Computed values

Th₂Tl (space group #140) | r2SCAN | interband ε2 (3 eV): 9.1 | interband ε2 (5 eV): 9.3